## bare Ni(111), ordered monolayer of the alcohol C4H10O (R-OH → RO* + ½ H2, R = butyl), 4.81 molecules per nm², 1 per cell
optB88-vdW on rev-vdW-DF2 geometries results
remark: not checked against measurements; uncertain by about 0.2 μB
change in spin moment of the ferromagnetic slab upon adsorption: 0.1 μB per molecule